## a-SiO2 with an OH site density of 4.1 sites/nm², tricarbonyl(cycloheptatriene)molybdenum adsorbed on a full inhibitor layer of bis(dimethylamino)dimethylsilane (bound by SiMe2(NMe2)2 + H* → SiC4H12N* + C2H7N; 2.1 per nm²), less one molecule per cell,, slab cell with a surface area of 1.45 nm²
transition-state theory on optB88-vdW//r²SCAN+rVV10 results
remark: not checked against measurements; one patch of a glass that a learned potential made; the reference layer relaxed to a lower form; the slab has a lower form; with estimated vibrations
activation energy of non-dissociative desorption at 250 °C (Arrhenius): 0.92 eV
log10 of the molecular desorption rate constant in s⁻¹ at 150 °C: 6.9
log10 of the molecular desorption rate constant in s⁻¹ at 250 °C: 9.0
log10 of the molecular desorption rate constant in s⁻¹ at 350 °C: 10.4